amorphous InGaZnO4 of low density (5.24 g/cm³), O atom (of a hydroxyl; neighbours Ga at 1.86 Å (which has 4 O), Ga at 1.93 Å (4 O); H at 0.997 Å; 1.0 Å from the defect) at interstitial H (charge +1; as a hydroxyl; nearest metals Ga at 2.4 Å, Ga at 2.5 Å, Zn at 2.9 Å, Zn at 3.1 Å and Ga at 3.2 Å), 1 eV broadening, energy scale calibrated to ZnO's measured peak | r2SCAN with half a core hole (remark: not checked against measurements; a learned potential made the glass) | O K-edge XANES peak height (absolute cross section, peak 1 of 2) 1.82 Mb | O K-edge XAS intensity at the top of peak 2 of 2 (as a cross section) 0.67 Mb